Simulation summary

CuZnAs (space group P-3m1), (0001) surface, 14.4 Å film by r2SCAN meta-GGA -> mean density of states in a window of roughly ±0.2 eV centred on E_F 0.402 states/eV per atom